Calculations on the reaction MoO2(CH3C(O)CHC(CH2)O)(acac)* → MoO2(acac)* + CH3C(O)CHC(CH2)O* on Mo(321) (acac: acetylacetonate) with rev-vdW-DF2 (remark: this method puts whole depositions too far uphill) yield a reaction energy (each species adsorbed separately) of -1.07 eV.

Calculations on breakdown of CH$_2$C already adsorbed on ruthenium (0001) into CH$_2$* and adsorbed C with optB88-vdW//rev-vdW-DF2 (remark: not checked against measurements) yield a reaction energy (each species adsorbed separately) of 0.28 eV.

Calculations on the reaction Si-O + HCl → Si-Cl + H-O of one molecule with one Si-O bond in amorphous SiO2 (at one 1.62 Å bond picked for a low transition state, with the attacked Si bonded to 4 O, and the leaving O to 2 Si at an angle of 128° to the bond) with r2SCAN on r2SCAN+rVV10 geometries (remark: the same calculation in r2SCAN+rVV10 missed its lab check on reaction energies; a learned potential made the glass) yield a reaction energy (from the free gas and the empty glass, negative if favourable) of 0.85 eV.

Calculations on CH$_3$NCH$_2$* → CH$_3$NCH* + H* on Cu(111) with r2SCAN+rVV10//rev-vdW-DF2 (remark: not checked against measurements) yield a reaction energy (each species adsorbed separately) of 0.17 eV.

With r2SCAN+rVV10//rev-vdW-DF2, we obtain for the reaction NH3* → NH2* + H* on Ir(111) precovered with 7.8 F per nm² (1.03 nm² cell) (remark: not checked against measurements) a reaction energy (each species adsorbed separately) of 1.25 eV.

With optB88-vdW//rev-vdW-DF2, we obtain for HCHO* → HCO* + H* on Rh(211) (remark: not checked against measurements) a reaction energy (each species adsorbed separately) of -0.31 eV.

Calculations on the etch step *W + *F → WF(g) (the W is an adatom, and takes F from the terrace) on W(110) with 0.9 F per nm² on its terrace (1.13 nm² cell) with r2SCAN+rVV10 (remark: not checked against measurements; a structure isn't fully relaxed) yield a reaction energy (to the adsorbed products, before desorption) of 0.09 eV.